DFT results

| compound | space group | system | theory | remark | result |
|---|---|---|---|---|---|
| Ag4PdMg5 | - | slab model of the (101) surface, about 13 Å thick ({510} on the underlying cubic axes), with Li for the outermost Ag | PBEsol | - | nearest-neighbor distance averaged over all atoms 2.784 angstrom; distance between the outermost atomic planes 12.87 angstrom; nearest-neighbour separation between a substitutional atom and the host film 2.915 angstrom |
| MgI2 | P3m1 | two-dimensional (2D) nanosheet, 1 layer | HSE06+D3 | - | nearest-neighbor distance averaged over all atoms 2.919 angstrom; distance between the outermost atomic planes 3.324 angstrom; lattice constant a 4.157 angstrom |
| AlNiNO (101) surface | P4/nmm | 15.6 Å film | r2SCAN | - | nearest-neighbor distance averaged over all atoms 1.866 angstrom; extent of the slab's atomic coordinates along the surface normal 13.69 angstrom; shortest interatomic distance 1.830 angstrom |
| Hf2ZrNbN4 | R-3m | (11-20) surface, 6.3 Å film | r2SCAN | - | nearest-neighbor distance averaged over all atoms 2.129 angstrom; extent of the slab's atomic coordinates along the surface normal 4.941 angstrom; shortest interatomic distance 2.090 angstrom |
| TiSe2 | R-3m | sheet, 2 layers | r2SCAN+D3(BJ) | - | nearest-neighbor distance averaged over all atoms 2.547 angstrom; distance between the outermost atomic planes 9.310 angstrom; average layer-to-layer distance 6.259 angstrom |
| Mg2SeTe (110) surface | I-42d | 8.8 Å film | HSE06 | - | nearest-neighbor distance averaged over all atoms 2.581 angstrom; extent of the slab's atomic coordinates along the surface normal 7.056 angstrom; shortest interatomic distance 2.492 angstrom |
| Sc5Pd4Al | P4/mmm | (110) surface, 7.0 Å film | r2SCAN | - | nearest-neighbor distance averaged over all atoms 2.757 angstrom; extent of the slab's atomic coordinates along the surface normal 4.819 angstrom; shortest interatomic distance 2.645 angstrom |
| In2PAs (100) surface | Pmn21 | 8.5 Å film | HSE06 | - | nearest-neighbor distance averaged over all atoms 2.563 angstrom; extent of the slab's atomic coordinates along the surface normal 7.077 angstrom; shortest interatomic distance 2.516 angstrom |
| Na5BrI4 (001) surface | I4/mmm | 15.8 Å film | HSE06 | - | nearest-neighbor distance averaged over all atoms 3.121 angstrom; extent of the slab's atomic coordinates along the surface normal 12.81 angstrom; shortest interatomic distance 3.053 angstrom |
| YNbIr2Sb2 | Pmn21 | (110) surface, 8.0 Å film | r2SCAN | - | nearest-neighbor distance averaged over all atoms 2.607 angstrom; extent of the slab's atomic coordinates along the surface normal 7.246 angstrom; shortest interatomic distance 2.476 angstrom |
| ZrHf2SiC4 (11-20) surface | P3m1 | 7.0 Å film | HSE06 | - | nearest-neighbor distance averaged over all atoms 2.003 angstrom; extent of the slab's atomic coordinates along the surface normal 5.387 angstrom; shortest interatomic distance 1.788 angstrom |
| CoIr2 | - | slab model of the (110) surface, about 9 Å thick ({100} on the underlying cubic axes), with Ni for the outermost Co | PBEsol | - | nearest-neighbor distance averaged over all atoms 2.519 angstrom; distance between the outermost atomic planes 7.385 angstrom; nearest-neighbour separation between a substitutional atom and the host film 2.485 angstrom |
| CoRu2 (11-20) surface | P-6m2 | 5.3 Å film | r2SCAN | doubtful | nearest-neighbor distance averaged over all atoms 2.484 angstrom; extent of the slab's atomic coordinates along the surface normal 3.948 angstrom; shortest interatomic distance 2.432 angstrom |
| Ni4LaCaGe2 (11-20) surface | P-6m2 | 10.2 Å film | r2SCAN | - | nearest-neighbor distance averaged over all atoms 2.472 angstrom; extent of the slab's atomic coordinates along the surface normal 8.926 angstrom; shortest interatomic distance 2.345 angstrom |
| Ni5Fe2 (110) surface | C2/c | 8.0 Å film | r2SCAN | - | nearest-neighbor distance averaged over all atoms 2.400 angstrom; extent of the slab's atomic coordinates along the surface normal 7.387 angstrom; shortest interatomic distance 2.318 angstrom |
| SnHf2 (001) surface | I4/mmm | 19.2 Å film | r2SCAN | - | nearest-neighbor distance averaged over all atoms 3.016 angstrom; extent of the slab's atomic coordinates along the surface normal 17.44 angstrom; shortest interatomic distance 2.996 angstrom |
| Ni8Cu3 | C2/m | (100) surface, 7.5 Å film | PBEsol | - | nearest-neighbor distance averaged over all atoms 2.399 angstrom; extent of the slab's atomic coordinates along the surface normal 7.046 angstrom; shortest interatomic distance 2.373 angstrom |
| Fe3Sn | Pm-3m | (111) surface, 4.3 Å film | PBEsol | - | nearest-neighbor distance averaged over all atoms 2.453 angstrom; extent of the slab's atomic coordinates along the surface normal 3.022 angstrom; shortest interatomic distance 2.362 angstrom |
| RuSe2 | Pa-3 | (001) surface, 12.0 Å film | r2SCAN | - | nearest-neighbor distance averaged over all atoms 2.425 angstrom; extent of the slab's atomic coordinates along the surface normal 10.32 angstrom; shortest interatomic distance 2.344 angstrom |
| MoTi2Ge6 (001) surface | C222 | 13.4 Å film | r2SCAN | - | nearest-neighbor distance averaged over all atoms 2.598 angstrom; extent of the slab's atomic coordinates along the surface normal 11.38 angstrom; shortest interatomic distance 2.571 angstrom |
| IrCo7 | R-3m | (11-20) surface, 3.8 Å film | PBEsol | - | nearest-neighbor distance averaged over all atoms 2.311 angstrom; extent of the slab's atomic coordinates along the surface normal 2.504 angstrom; shortest interatomic distance 2.214 angstrom |
| SnRuMn2 (110) surface | F-43m | 4.3 Å film | PBEsol | - | nearest-neighbor distance averaged over all atoms 2.582 angstrom; extent of the slab's atomic coordinates along the surface normal 3.087 angstrom; shortest interatomic distance 2.514 angstrom |
| Zn2ZrSc (010) surface | Cmcm | 9.3 Å film | r2SCAN | - | nearest-neighbor distance averaged over all atoms 2.829 angstrom; extent of the slab's atomic coordinates along the surface normal 7.341 angstrom; shortest interatomic distance 2.797 angstrom |
| AlCuPt (110) surface | F-43m | 6.1 Å film | r2SCAN | - | nearest-neighbor distance averaged over all atoms 2.465 angstrom; extent of the slab's atomic coordinates along the surface normal 4.126 angstrom; shortest interatomic distance 2.451 angstrom |
| CrAsTe (001) surface | P213 | 9.4 Å film | PBEsol | - | nearest-neighbor distance averaged over all atoms 2.508 angstrom; extent of the slab's atomic coordinates along the surface normal 7.846 angstrom; shortest interatomic distance 2.406 angstrom |
| Pt2Co (100) surface | I4/mmm | 5.4 Å film | r2SCAN | - | nearest-neighbor distance averaged over all atoms 2.460 angstrom; extent of the slab's atomic coordinates along the surface normal 4.437 angstrom; shortest interatomic distance 2.261 angstrom |
| MnFe4Co | P3m1 | (11-20) surface, 4.9 Å film | PBEsol | doubtful | nearest-neighbor distance averaged over all atoms 2.305 angstrom; extent of the slab's atomic coordinates along the surface normal 4.081 angstrom; shortest interatomic distance 2.260 angstrom |
| In2PBi (110) surface | I-42d | 8.9 Å film | r2SCAN | - | nearest-neighbor distance averaged over all atoms 2.637 angstrom; extent of the slab's atomic coordinates along the surface normal 7.438 angstrom; shortest interatomic distance 2.523 angstrom |
| HfSrSb2 (11-20) surface | R-3m | 6.3 Å film | r2SCAN | - | nearest-neighbor distance averaged over all atoms 2.956 angstrom; extent of the slab's atomic coordinates along the surface normal 4.931 angstrom; shortest interatomic distance 2.836 angstrom |
| MnTiSb (100) surface | P4/nmm | 6.1 Å film | PBEsol | doubtful | nearest-neighbor distance averaged over all atoms 2.449 angstrom; extent of the slab's atomic coordinates along the surface normal 4.405 angstrom; shortest interatomic distance 2.356 angstrom |
| HfTi2N | Cmmm | (100) surface, 11.4 Å film | r2SCAN | - | nearest-neighbor distance averaged over all atoms 2.104 angstrom; extent of the slab's atomic coordinates along the surface normal 9.404 angstrom; shortest interatomic distance 2.046 angstrom |
| FePt2Zn | P4/mmm | (110) surface, 5.9 Å film | PBEsol | - | nearest-neighbor distance averaged over all atoms 2.606 angstrom; extent of the slab's atomic coordinates along the surface normal 4.314 angstrom; shortest interatomic distance 2.570 angstrom |